DFT results

compound; space group; system; method; computed band gap [eV]; measured
Ba₂Mg₂OP₂; I4/mmm, No. 139; -; HSE06; 1.06; -
titanium gallium nitride (Ti₃GaN); P4/mbm, No. 127; -; HSE06; 0.00; -
strontium aluminum oxide (Sr₃Al₂O₆); I4/mmm, No. 139; (101) surface plane, 3.7 Å film; TASK; 4.42; bulk Sr3Al2O6 (Pa-3): band gap = 6.3 eV
Y2Ir3Ga; P63/mmc; (10-10) surface, 14.2 Å film; HSE06; 0.00; -